Calculations on C on N's site next to Li on Al's site in wurtzite AlN (P63mc) (charge 0, spin 1/2, about Cs symmetry, nucleus: Al with 3 N at 1.87 to 1.89 Å and 1 C at 2.21 Å, 2.21 Å from the atom with the most spin, mean of 2 alike) with HSE06 hybrid DFT (remark: this charge is never the stable one; the isotropic part lacks core polarization) yield an isotropic ²⁷Al HFCC of 23.4 MHz and a ²⁷Al dipolar hyperfine coupling b (A$_∥$ = a$_{iso}$ + 2b) of 9.37 MHz.
Calculations on the recoil ejection of H3O from the surface of HBr-dosed clean amorphous HfO$_2$, 10.0 HBr/nm² (outward-normal kick to the whole H$_3$O, not covalently bound, O 1.36 Å below the topmost atom, 1.19 nm² surface cell at 0 K) with PBEsol on r2SCAN geometries (remark: not checked against measurements; it's an ion on the surface but leaves neutral, so this includes moving an electron; a learned potential made the glass) yield a ΔE for removal of neutral H$_3$O to infinity (all atoms frozen) of 5.28 eV.
Calculations on a Ga atom (neighbours O at 1.83, 1.83, 1.86 and 1.86 Å; nearest metal Ga at 3.05 Å; 4.16 Å from the defect) at an O vacancy with one H 3.2 Å away (charge 0; as H on metal; the missing O was bonded to 2 Ga and 1 Zn; the metals nearest to the vacant site are Ga at 1.6 Å, Zn at 1.7 Å, Zn at 2.6 Å, Ga at 3.1 Å and Ga at 3.2 Å) in amorphous gallium zinc oxide with an atomic Ga:Zn ratio of 1:1 with r2SCAN meta-GGA (remark: a learned potential made the glass; this form is never the stable one in HSE06) yield a s-channel spin population in the atom's projector augmented-wave sphere of 0.002 electrons, a spin-up minus spin-down p occupancy of the atom's PAW sphere of 0.002 electrons and a d component of the site-projected spin magnetisation (PAW sphere) of 0.001 electrons.
With TASK, we obtain for a near-interface O vacancy in a-SiO$_2$/β-Ga$_2$O$_3$(010) (2.4 Å into β-Ga$_2$O$_3$ from interface 1, site bonded to 4 Ga) (remark: one site in one model; shallow levels aren't counted) a stable charge state q for E$_F$ at valence-band maximum of β-Ga$_2$O$_3$ of 2 e and a stable charge with the Fermi level at the CBM of β-Ga$_2$O$_3$ of 0.00 e.
With HISS, we obtain for hydrogen interstitial defect in a-In-Ti-O, In/Ti = 5/1 (structure 5, 155 atoms per cell) (remark: a learned potential made the glass; not checked against measurements) a (+1/-1) CTL below the CBM (minimum-energy site for each charge, hydridic H only at -1) of -0.57 eV and a (+1/-1) charge transition level below the conduction band minimum, between the most stable site of each charge state of -0.31 eV.
Calculations on an O atom (bonded to 1 In and 2 Ga at 1.83 to 2.12 Å) in amorphous indium gallium oxide with an atomic In:Ga ratio of 1:5 (non-defective cell, melt-quench realization 6) with r2SCAN meta-GGA (remark: such values missed their lab check; a learned potential made the glass) yield a ¹⁷O quadrupole coupling C_Q (eQV_zz/h) of 4.40 MHz and a η$_Q$ of 0.56.
With HSE06-D3(BJ)//r2SCAN+rVV10, we obtain for the reaction O-Sn(iPr)(NMe2)2* + H2O → O-Sn(iPr)(NMe2)(OH)* + HNMe2 (co-reactant's ligand exchange; following O-H* + Sn(iPr)(NMe2)3 → O-Sn(iPr)(NMe2)2* + HNMe2; the grafted Sn is bonded to one O of the surface) on hydroxylated (110) face of rutile SnO$_2$ with 4.7 terminal OH and 4.7 bridging OH per nm² (1.29 nm² surface cell) (remark: not checked against measurements; charge probably enters the slab's conduction band, so it's sensitive to the k-mesh and method; sensitive to the slab's thickness) an E$_{rxn}$ at the most stable site found (separated products vs. separated reactants) of -0.33 eV.
Calculations on the reaction HCl(g) → Cl(surface) + 1/2 H2(g) on initially unpassivated silicon (111), 2×2 adatom model with rest atoms, after adsorbing 2.6 chlorine atoms per nm² (1.53 nm² surface cell) with RPBE//r2SCAN+rVV10 (remark: r2SCAN+rVV10 missed its lab check on metals; a rebuilt layer, which a real surface needn't reach) yield a mean reaction energy between zero coverage and this coverage of -1.53 eV.
With rev-vdW-DF2, we obtain for CH$_2$OH adsorbed on Mo(321) already carrying 9.0 CO adsorbates per square nanometre (surface cell area 1.11 nm²) (remark: the layer rearranges into a higher form than its reference, and a lower one may exist; the layer has a lower arrangement that the search missed; the search may have missed a lower arrangement of the layer) a d(C_ads–Mo_surf), shortest of 2.34 angstrom, a d(O_ads–Mo_surf), shortest of 2.18 angstrom, a length of the longest C-H bond within the adsorbed species of 1.12 angstrom, an intramolecular C–O bond length of the adsorbed species of 1.46 angstrom and an intramolecular O–H bond length of the adsorbed species of 0.99 angstrom.
With optB88-vdW//rev-vdW-DF2, we obtain for the reaction NiCl2* + Si* → NiCl* + SiCl* on Ni/Si-terminated NiSi(111) precovered with 2.6 Si per nm² (1.16 nm² cell) (remark: the same calculation in rev-vdW-DF2 missed its lab check on clean surfaces' barriers; it may split as it lands) a ΔE‡ from the separately adsorbed reactants of 0.42 eV.
With optB88-vdW//rev-vdW-DF2, we obtain for N$_2$H$_4$ on EtCp-precovered Rh(211) (1.7 EtCp/nm²) (surface cell area 1.78 nm²) (remark: the same calculation in rev-vdW-DF2 missed its lab check on clean surfaces; the clean surface's cell may differ in width) a ΔE$_{ads}$ relative to the clean surface (positive = weaker adsorption) of 0.31 eV.
With PBEsol + Landauer transport, we obtain for the C-decorated Σ13(431)/[$\bar{1}$11] STGB in bcc-W (interstitially segregated, 3.91 solute atoms per square nanometre) (remark: the same calculation in r2SCAN missed its lab check on pure metals' clean boundaries; the solute changed the boundary's structure; the functionals differ widely on the added resistance; may not be converged) a change in specific resistance relative to the clean grain boundary of 0.060 fΩ m², a RA product of 1.38 fΩ m², a mean electron reflection probability of 55.6 % and a G/A (Landauer) of 0.4026 ×10¹⁵ S/m².
Calculations on the aqueous cleavage of the Ge-Ge bond of GeH2(GeH3)-GeH3 (a cluster model of germanium) by F⁻ (no further explicit waters, etchant at 1 mol/L, direct path with no adduct) with PBE0-D3(BJ)/SMD//B3LYP-D4 (remark: this method missed its lab check; with so few waters the separated reactants lie too high, so the etchant seems too reactive) yield a G(reactant complex) − G(separated reactants) at 25 °C of 17.2 kJ/mol and a Gibbs energy ΔG of the post-reactive complex relative to the reactants at infinite separation (25 °C) of 60.6 kJ/mol.
With r2SCAN+rVV10 on rev-vdW-DF2 geometries, we obtain for an ordered monolayer of the carboxylic acid C12H24O3 (R-COOH → RCOO* + ½ H2, R = 11-hydroxyundecyl) on bare Ni(111) (5.5 molecules per nm², 2 per cell) (remark: not checked against measurements; uncertain by about 0.2 μB) a m$_{spin}$(coated FM slab) − m$_{spin}$(uncoated FM slab) of 0.0 μB per molecule.
Calculations on a Zn atom (bonded to 4 O; 4.00 Å from the defect) at an O vacancy (charge 0; the missing O was bonded to 2 In, 1 Ga and 1 Zn; nearest metals In at 1.7 Å, Ga at 1.8 Å, In at 2.7 Å, Zn at 2.7 Å and Ga at 3.6 Å) in In-Ga-Zn oxide (amorphous, 3:1:2 metal atomic ratio) with r2SCAN meta-GGA (remark: such values missed their lab check; a learned potential made the glass) yield a nuclear quadrupole coupling constant C_Q of ⁶⁷Zn of -13.7 MHz and a η$_Q$ of 0.69.
With ωB97M-V/SMD//B3LYP-D4, we obtain for the aqueous cleavage of the Si-Si bond of SiF3-Si(SiH3)(GeH3)2 (a cluster model of SiGe) by F⁻ (3 further explicit waters, etchant at 1 mol/L, associative path) (remark: this method missed its lab check; no saddle was found, so a constrained structure stands in for it) a ΔG$_{TS1}$ relative to the sum of the isolated reactants (Si–F bond making, T = 25 °C) of 27.8 kJ/mol.
With HSE06 on r2SCAN geometries, we obtain for an In atom (bonded to 5 O and 1 H; to 6 O without the defect; 1.97 Å from the defect) at an O vacancy holding one H (charge +1; as H on metal; the missing O was bonded to 1 In and 2 Zn; nearest metals Zn at 1.8 Å, Zn at 1.9 Å, In at 2.0 Å, In at 3.2 Å and In at 3.7 Å) in amorphous In-Zn oxide (In:Zn = 5:1) (remark: such values missed their lab check, which had only other elements; a learned potential made the glass) a ¹¹⁵In quadrupolar coupling constant C_Q of -146 MHz.
With r2SCAN+rVV10, we obtain for a free-standing (101) film of 4 cation layers cut from polar orthorhombic (Pca21) ZrO2 (polar axis c, bare) (remark: not checked against measurements; it may have no barrier to the lower form; only metastable) a vacuum level offset ΔE$_{vac}$ (positive polar face minus negative polar face) of -0.98 eV.
Calculations on an ordered monolayer of the amine C6H7N (R-NH2 → RNH2*, R = phenyl) on pristine ZrN(100) (surface density 4.77 molecules per nm², 2 in each cell) with r2SCAN+rVV10 on rev-vdW-DF2 geometries (remark: not checked against measurements) yield a grafting energy per molecule from the vapour onto the ungrafted surface (favourable when negative) of -1.18 eV and a work function of the bare surface of 2.29 eV.
With LC-ωPBE-D3(BJ)/SMD//B3LYP-D4, we obtain for the reaction HCl + Sc(OH)$_2$(NHScF$_2$(H$_2$O))(H$_2$O) → Sc(OH)$_2$(NH$_2$)(H$_2$O) + ScF$_2$Cl(H$_2$O) in water (1 M undissociated species in pure water, implicit solvent only) (remark: checked against only a few measurements) a reaction free energy at 25 °C of -103.9 kJ/mol.
With DFT (PBEsol), we obtain for an isolated Ru adatom on strained Cu(111) (in-plane ε$_{xx}$ = ε$_{yy}$ = −1.5%) (remark: not checked against measurements) a ΔE$_{hop}$, easy direction of 0.025 eV.
With r2SCAN+rVV10 on rescaled rev-vdW-DF2 geometries, we obtain for Ir in place of one Ru atom 4.6 Å below the Ru(10-10) surface (remark: the same calculation in rev-vdW-DF2 missed its lab check on pure metals) a formation energy of substitutional Ir on the Ru site (referenced to the elemental solids) of -0.25 eV.
Calculations on Zr(NMe2)4 adsorbed on hydroxylated β-Ga2O3(010), with 5.8 terminal OH and 5.8 bridging OH per nm² (molecular adsorbate, areal density 0.73 nm⁻²) with r2SCAN+rVV10 (remark: at best metastable, as a reacted form is lower in r2SCAN+rVV10) yield a surface deformation energy of 1.39 eV, a molecular deformation energy on adsorption of 1.73 eV, an interaction energy between the deformed adsorbate and the deformed surface of -5.02 eV and an adsorption energy contribution from nonlocal vdW correlation of -0.97 eV.
With r2SCAN on HSE06 geometries, we obtain for La on Zr's site next to La on Zr's site in HfZrO4 (Pc) (polar orthorhombic phase, Hf and Zr in alternate (001) planes, charge -1, spin 1/2, about C1 symmetry, nucleus: Hf with 7 O at 1.98 to 2.30 Å, 3.97 Å from the atom with the most spin) (remark: this charge is never the stable one) an atomic spin population (Voronoi partitioning) of 0.006 electrons.